Calculated properties

formula & symmetry & system & theory & remark & result \\
\hline
rhombohedral CdBr2 (cadmium bromide) & R-3m, rhombohedral & two-dimensional structure, 2-layer & r²SCAN+rVV10 & - & directional harmonic mean hole mass ⟨1/m_h*⟩⁻¹ 0.915 mₑ \\
AlGeTe3 & P-31m & sheet, 2 layers & rVV10 & - & directional harmonic mean hole mass ⟨1/m_h*⟩⁻¹ 0.239 mₑ \\
K2TlPO4 & I-42m & - & MS0 & doubtful & directional harmonic mean hole mass ⟨1/m_h*⟩⁻¹ 5.085 mₑ \\
orthorhombic Ba2PN3 & Cmcm, orthorhombic & - & DFT (r2SCAN) & doubtful & directional harmonic mean hole mass ⟨1/m_h*⟩⁻¹ 1.134 mₑ \\
tetragonal NaBTiO4 & I-4, tetragonal & - & HISS & doubtful & directional harmonic mean hole mass ⟨1/m_h*⟩⁻¹ 3.430 mₑ \\
tetragonal CsMgP (cesium magnesium phosphide) & P4/nmm, tetragonal & - & DFT (LDA) & - & directional harmonic mean hole mass ⟨1/m_h*⟩⁻¹ 0.848 mₑ \\
Bi4STe2Se3 & Cm & - & GLLB-SC & - & directional harmonic mean hole mass ⟨1/m_h*⟩⁻¹ 0.340 mₑ \\
monoclinic Mo3S2Se4 & Cm, monoclinic & - & r²SCAN+D3(BJ) & - & directional harmonic mean hole mass ⟨1/m_h*⟩⁻¹ 0.833 mₑ \\
monoclinic BeZnCd4Te6 (beryllium zinc cadmium telluride) & Cm, monoclinic & - & DFT (PBEsol) & - & directional harmonic mean hole mass ⟨1/m_h*⟩⁻¹ 0.226 mₑ; BeCd2Te3–ZnCd2Te3 mixing energy (Cmc21 endmembers as reference) 1.953 meV per atom \\
tetragonal LiAlSe2 (lithium aluminum selenide) & I-42d, tetragonal & - & DFT (r2SCAN) & - & directional harmonic mean hole mass ⟨1/m_h*⟩⁻¹ 0.600 mₑ \\
trigonal In2TeSe & P-3m1, trigonal & - & r²SCAN+D3(BJ) & - & directional harmonic mean hole mass ⟨1/m_h*⟩⁻¹ 0.178 mₑ \\
monoclinic ScCuSSe & C2/m, monoclinic & - & DFT (PBEsol) & - & directional harmonic mean hole mass ⟨1/m_h*⟩⁻¹ 0.312 mₑ; Voigt–Reuss–Hill shear modulus 34.47 GPa; polycrystalline Young's modulus (Hill) 88.83 GPa; ν (Hill average) 0.289; isotropic aggregate V_P 4.895 km s⁻¹ \\